According to PET-MAD-S 1.6 (machine-learned potential), Bi2Se3 (space group P2_1/m) ((100) in-plane biaxial strain of -1.5%) has a strain energy per atom of 2.638 meV per atom and an avg. in-plane stress (+ = tension) of -0.892 GPa.

At the r²SCAN level, ZnS (space group P3m1) (+2.4% biaxial strain in (0001), no Poisson relaxation) shows a strain energy per atom of 12.59 meV per atom and an avg. in-plane stress (+ = tension) of 4.071 GPa.

According to rVV10, Ga6Se5S (space group P3m1) (+1.6% uniaxial deformation along [1-100]) has a strain energy per atom of 1.537 meV per atom and a uniaxial stress (+ tensile, − compressive) of 1.224 GPa.

At the GGA-PBEsol level, RbKCaH4 (space group I4mm) (strained +1.8% in shear between [001] and [100]) shows a strain energy per atom of 0.232 meV per atom and a shear stress τ of 0.209 GPa.

At the PET-OMAD-S (machine-learned potential) level, PtCu3 (space group Pm-3m) (+3% uniaxial deformation along [110]) shows a strain energy per atom of 4.790 meV per atom and a uniaxial stress (+ tensile, − compressive) of 3.787 GPa.

According to EAM (force field), hcp Ru (space group P63/mmc) (-2% uniaxial strain along [1-100]) has a strain energy per atom of 7.506 meV per atom and a uniaxial stress (+ tensile, − compressive) of -8.375 GPa.

At the LDA level, PtS2 (space group P6_3mc) ((0001) in-plane biaxial strain of +1.6%) shows a strain energy per atom of 6.393 meV per atom and an avg. in-plane stress (+ = tension) of 3.574 GPa.

According to PET-OMat-S (machine-learned potential), GeSi2 (space group P-3m1) ((0001) in-plane biaxial strain of -1.5%) has a strain energy per atom of 5.787 meV per atom and an avg. in-plane stress (+ = tension) of -2.959 GPa.